{"compound": "HfS2 (P-3m1) with 11.1% of the Hf sites occupied by V (1.7×10²¹ cm⁻³)", "system": "bulk layered crystal, periodic array of neutral dopants, at the undoped r2SCAN+rVV10 lattice, no spin-orbit coupling", "method": "HSE06 on r²SCAN+rVV10 geometries", "remark": "not checked against measurements", "calculated mean energy of the second-lowest majority-spin V d gap level relative to the VBM [eV]": 1.28, "calculated bottom of the second-lowest majority-spin V d level in the gap (above the valence band edge) [eV]": 1.20, "calculated top of the second-lowest majority-spin V d level in the gap (above the valence band edge) [eV]": 1.30, "fractional occupation of the second-lowest majority-channel V d level in the gap [%]": 0.0, "share on V of the second-lowest majority-spin V d level in the gap [%]": 77}